DFT results

Task: estimate the r2SCAN result for tetragonal Mn$_3$FeN$_4$ (space group I$\bar{4}$2m, No. 121).
Answer: mean interband ε2 from 800 to 2500 nm 28

Task: estimate the r2SCAN result for LaNiSn2 (space group Cmcm).
Answer: mean interband ε2 from 800 to 2500 nm 22

Q: What does r2SCAN give for monoclinic ordered Hf$_{0.5}$Ti$_{2.5}$C$_2$ (space group C2/m, No. 12)?
A: The mean interband ε2 from 800 to 2500 nm is 34.

Q: What does r2SCAN give for trigonal ZrRh$_2$In$_2$ (space group P$\bar{3}$m1, No. 164)?
A: The mean interband ε2 from 800 to 2500 nm is 23.

Q: What does r2SCAN give for monoclinic MgRhGa$_2$ (space group P2$_1$/c, No. 14)?
A: The mean interband ε2 from 800 to 2500 nm is 34.

Task: estimate the r2SCAN result for orthorhombic ZrTa$_2$Ru$_2$ (space group Cmcm, No. 63).
Answer: mean interband ε2 from 800 to 2500 nm 44

Task: estimate the r2SCAN+rVV10 result for orthorhombic Cs$_2$OsP$_2$ (space group Ibam, No. 72).
Answer: mean interband ε2 from 800 to 2500 nm 1.7

Task: estimate the r2SCAN result for SrRh3BAs (space group Cmcm).
Answer: mean interband ε2 from 800 to 2500 nm 26

Task: estimate the r2SCAN+rVV10 result for tetragonal LaPdBi$_2$ (space group P4/nmm, No. 129).
Answer: mean interband ε2 from 800 to 2500 nm 34

Q: What does r2SCAN give for orthorhombic Ti$_2$Rh$_5$Ir (space group Pbam, No. 55)?
A: The mean interband ε2 from 800 to 2500 nm is 42.

Task: estimate the r2SCAN result for tetragonal TaPd$_5$Al (space group P4/mmm, No. 123).
Answer: mean interband ε2 from 800 to 2500 nm 21

Q: What does r2SCAN give for tetragonal ZrPd$_2$Bi (space group P4/mmm, No. 123)?
A: The mean interband ε2 from 800 to 2500 nm is 22.